Computed values

[PBEsol] RbNaCuP (P21/m): G_Hill = 11.15 GPa, modulus of elasticity (Hill average) = 28.07 GPa, highest zone-center phonon frequency of the computed cell = 365.5 1/cm, Poisson's ratio (Hill) = 0.259, longitudinal acoustic velocity (polycrystalline average) = 3.210 km s⁻¹, shear sound speed (polycrystalline) = 1.830 km s⁻¹
[LDA] Zr3S (I-4): density of states within about 0.4 eV of the Fermi energy = 0.826 states/eV per atom
[HSE06] SrZn2Al6 (P4/mmm), neutral Sr vacancy, 36-atom cell: density of states within about 0.4 eV of the Fermi energy = 0.357 states/eV per atom
[BEEF-vdW] Ga4N3P, (11-20) film, about 8 Å thick (on the ordered crystal's own axes): computed Eg = 0.52 eV
[HSE06] SrB2C2 (P4/mbm), (1 0 0) surface, 5.4 Å thick film: computed Eg = 2.21 eV
[r2SCAN] V3C2Si (P63/mmc), neutral C monovacancy, 48-atom host supercell: average outward displacement of the defect's nearest neighbors = 0.039 Å, maximum atomic displacement in the host lattice = 0.064 Å
[rSCAN] CuAlGe (F-43m), neutral Cu on the Al site, 24-atom host supercell: density of states within about 0.4 eV of the Fermi energy = 0.269 states/eV per atom
[r2SCAN] Cu8Li5Zn (C2/m): average distance d_avg from Zn to the 12 nearest atoms = 2.577 Å, average distance d_avg from Li to the 12 nearest atoms = 2.580 Å